Q: What does optB88-vdW give for MoZrN2 (P4/mmm, tetragonal) (remark: doubtful)?
A: The mean Fermi velocity is 4.646 10⁵ m/s.

Task: estimate the HSE result for ordered RuAs1.5P0.5 (Pm, monoclinic) (ε_biax = -2.4% in the (001) plane).
Answer: volume 15.3 Å³ per atom